Computed values

- BaZn2Si2 in I4/mmm: DFT-r2SCAN density 5.27 g/cm^3, energy above the convex hull of competing phases -15 meV atom⁻¹, cohesive energy 3.22 eV/atom, DOS at the Fermi level 0.17 per eV per atom
- Zn2GaPN4 in I-42m: DFT-r2SCAN density 5.65 g/cm^3, cohesive energy 4.09 eV/atom
- EuAs2O4 in Aea2: DFT-r2SCAN density 5.44 g/cm^3, cohesive energy 4.68 eV/atom, DOS at the Fermi level 0.35 per eV per atom
- K3Bi2Cl9 in P321: r²SCAN+rVV10 density 3.14 g/cm^3, energy above the convex hull of competing phases 67 meV atom⁻¹, cohesive energy 3.09 eV/atom
- KMgFeH7 in R3: DFT-PBE density 2.13 g/cm^3, energy above the convex hull of competing phases 110 meV atom⁻¹, cohesive energy 2.38 eV/atom
- NbSnSb in Fmmm: DFT-r2SCAN density 8.34 g/cm^3, energy above the convex hull of competing phases 36 meV atom⁻¹, cohesive energy 4.28 eV/atom, DOS at the Fermi level 0.31 per eV per atom
- SrCaMn2P4 in Amm2: DFT-r2SCAN density 3.64 g/cm^3, cohesive energy 3.93 eV/atom
- Sr2IrPtSn2 in Pmc21: DFT-r2SCAN density 9.21 g/cm^3, energy above the convex hull of competing phases 24 meV atom⁻¹, cohesive energy 4.56 eV/atom, DOS at the Fermi level 0.49 per eV per atom
- CaCrF6 in R-3: r²SCAN+U density 2.99 g/cm^3, energy above the convex hull of competing phases -20 meV atom⁻¹
- Ruddlesden–Popper Li2SrNb2O7 in I4/mmm: DFT-r2SCAN density 4.70 g/cm^3, energy above the convex hull of competing phases 11 meV atom⁻¹, cohesive energy 6.06 eV/atom
- scacchite (MnCl2) in R-3m: DFT-r2SCAN density 2.92 g/cm^3, energy above the convex hull of competing phases -418 meV atom⁻¹, cohesive energy 3.56 eV/atom [lab value: density = 3 g/cm³ (scacchite, X-ray cell), cohesive energy = 240.4 kcal/mol]
- ReO3 in Pmmm: DFT-PBEsol density 7.06 g/cm^3, DOS at the Fermi level 0.27 per eV per atom [lab value: ReO3 (Pm-3m): density = 7.43 g/cm³]
- Mg(OH)2·H2O in C2: vdW-DF-cx density 1.98 g/cm^3
- pseudo-hollandite TlCr5S8: DFT-r2SCAN density 4.61 g/cm^3, energy above the convex hull of competing phases -7 meV atom⁻¹, cohesive energy 4.10 eV/atom
- LiNdPb6 in P4mm: DFT-r2SCAN density 10.20 g/cm^3, energy above the convex hull of competing phases 13 meV atom⁻¹, DOS at the Fermi level 0.37 per eV per atom
- ZnGaAlTe4 in I-4: DFT-r2SCAN density 5.15 g/cm^3, energy above the convex hull of competing phases 1 meV atom⁻¹, cohesive energy 2.95 eV/atom
- BiF5 in Pmmn: r²SCAN+D4 density 5.77 g/cm^3 [lab value: BiF5 (I4/m): density = 5400 kg/m³ (298 K)]
- CsCuThTe3 in Cmcm: r²SCAN+rVV10 density 6.25 g/cm^3, energy above the convex hull of competing phases -42 meV atom⁻¹, cohesive energy 4.32 eV/atom
- Pr3Zn11 in Immm: DFT-PBE density 7.03 g/cm^3, DOS at the Fermi level 0.51 per eV per atom
- MnCr2O4 in Fd-3m: r²SCAN+U density 4.91 g/cm^3 [lab value: density = 4.97 g/cm³ (spinel)]
- CsCH3 in P63mc: DFT-r2SCAN density 2.88 g/cm^3, energy above the convex hull of competing phases 65 meV atom⁻¹, cohesive energy 3.24 eV/atom
- Li2Ta2AlN2 in P6_3/mmc: DFT-r2SCAN density 8.93 g/cm^3, energy above the convex hull of competing phases 97 meV atom⁻¹, cohesive energy 5.42 eV/atom, DOS at the Fermi level 0.20 per eV per atom
- ReN2 in P21/c: DFT-r2SCAN density 11.01 g/cm^3, energy above the convex hull of competing phases 898 meV atom⁻¹, DOS at the Fermi level 0.19 per eV per atom
- Ho3Ru7B2 in R-3m: DFT-PBE density 10.92 g/cm^3, energy above the convex hull of competing phases 54 meV atom⁻¹, DOS at the Fermi level 0.96 per eV per atom
- Zr4VGaSb2 in I4/mcm: DFT-PBE density 7.50 g/cm^3, energy above the convex hull of competing phases 22 meV atom⁻¹, cohesive energy 5.40 eV/atom, DOS at the Fermi level 0.50 per eV per atom
- MgCoGa2 in P2_1/c: r²SCAN+rVV10 density 6.28 g/cm^3, energy above the convex hull of competing phases -17 meV atom⁻¹, cohesive energy 3.44 eV/atom, DOS at the Fermi level 0.15 per eV per atom
- Mn2CrO6 in P4_2/mnm: r²SCAN+U density 5.12 g/cm^3, energy above the convex hull of competing phases 14 meV atom⁻¹
- Rb2AgAuBr6 in I4/mmm: r²SCAN+rVV10 density 4.97 g/cm^3, energy above the convex hull of competing phases -8 meV atom⁻¹, cohesive energy 2.76 eV/atom
- FeWO4Br in Imm2: r²SCAN+U+rVV10 density 4.97 g/cm^3, energy above the convex hull of competing phases 76 meV atom⁻¹
- AlICl6 in P2_1: r²SCAN+rVV10 density 2.68 g/cm^3, energy above the convex hull of competing phases 9 meV atom⁻¹, cohesive energy 2.73 eV/atom [lab value: AlICl6 (monoclinic): density = 2.64 g/cm³ (single crystal, X-ray density, single-crystal X-ray diffraction)]
- MgIn2Po4 in I-4: r²SCAN+rVV10 density 6.85 g/cm^3, energy above the convex hull of competing phases -15 meV atom⁻¹, cohesive energy 2.82 eV/atom
- GdVWO6 in P2_1: DFT-r2SCAN density 7.28 g/cm^3, cohesive energy 6.62 eV/atom